Computed values

When orthorhombic H2KNO3S (Pbcm, No. 57) is calculated with DFT (r2SCAN), the electron density of states mass is 0.54 m_e, the effective density of conduction states at 300 K is 9.8e+18 per cm³, the distance to the next conduction band is 1.67 eV, the hole mass is 5.3 m_e, the hole density of states mass is 5.7 m_e and the effective density of valence states at 300 K is 3.5e+20 per cm³.
We ran r2SCAN+rVV10 on rhombohedral BiS2Tl (R-3m, No. 166) and found that its electron density of states mass is 0.24 m_e, its effective density of conduction states at 300 K is 2.9e+18 per cm³, its distance to the next conduction band is 1.35 eV, its hole mass is 0.25 m_e, its hole density of states mass is 0.23 m_e and its effective density of valence states at 300 K is 2.8e+18 per cm³.
When monoclinic C16H13BrN2O3 (Cc, No. 9) is calculated with r2SCAN+rVV10, the electron density of states mass is 3.1 m_e, the effective density of conduction states at 300 K is 1.4e+20 per cm³, the distance to the next conduction band is 0.00 eV, the hole mass is 10 m_e, the hole density of states mass is 13 m_e and the effective density of valence states at 300 K is 1.2e+21 per cm³.
When triclinic O6SbTaTi (P-1, No. 2) is calculated with DFT (r2SCAN), the electron density of states mass is 8.7 m_e, the effective density of conduction states at 300 K is 6.5e+20 per cm³, the distance to the next conduction band is 0.01 eV, the hole mass is 1.3 m_e, the hole density of states mass is 2.7 m_e and the effective density of valence states at 300 K is 1.1e+20 per cm³.
When tetragonal KMnSb (P4/nmm, No. 129) is calculated with r2SCAN+rVV10, the electron density of states mass is 3.5 m_e, the effective density of conduction states at 300 K is 1.6e+20 per cm³, the distance to the next conduction band of its spin is 0.00 eV, the hole mass is 0.77 m_e, the hole density of states mass is 3.6 m_e and the effective density of valence states at 300 K is 1.7e+20 per cm³.
We ran r2SCAN+rVV10 on C11H14O3 (P1) and found that its electron density of states mass is 3.7 m_e, its effective density of conduction states at 300 K is 1.8e+20 per cm³, its distance to the next conduction band is 0.39 eV, its hole mass is 8.1 m_e, its hole density of states mass is 12 m_e and its effective density of valence states at 300 K is 1e+21 per cm³.
We ran r2SCAN+U+rVV10 on triclinic Br14Fe3K6 (P1, No. 1) and found that its electron density of states mass is 10 m_e, its effective density of conduction states at 300 K is 8.2e+20 per cm³, its distance to the next conduction band of its spin is 0.02 eV, its distance to the conduction bottom of the other spin is 2.05 eV, its hole mass is 16 m_e and its hole density of states mass is 6.3 m_e.
When monoclinic Ba3Si2Zn (P21/c, No. 14) is calculated with DFT (r2SCAN), the electron density of states mass is 4.6 m_e, the effective density of conduction states at 300 K is 2.5e+20 per cm³, the distance to the next conduction band is 0.00 eV, the hole mass is 1.6 m_e, the hole density of states mass is 1.9 m_e and the effective density of valence states at 300 K is 6.3e+19 per cm³.